DFT results

formula & space group & case & theory & remark & result \\
\hline
Mo (molybdenum) & Im$\bar{3}$m & Si_Mo–Cl_Mo defect pair, 108-site cell, d = 3.15 Å (sites 2.73 Å apart), no host neighbours in common & PBEsol on rescaled r2SCAN geometries & the same calculation in r2SCAN missed its lab check on indium's pairs in Cu and Ag; may not be converged with the k-mesh & pair binding energy (positive when binding is favorable) 0.015 eV \\
one Zr adatom on free-standing monolayer 1H-MoS$_2$ with one Mo replaced by Re & - & - & rev-vdW-DF2 on r2SCAN+rVV10 geometries & the same calculation in r2SCAN+rVV10 missed its lab check; a lower state that displaces an atom of the sheet isn't counted & adsorption energy at the most stable site, relative to the isolated atom (positive = bound) 4.00 eV; ΔE at the most stable site, relative to an adatom on the defect-free sheet -0.59 eV \\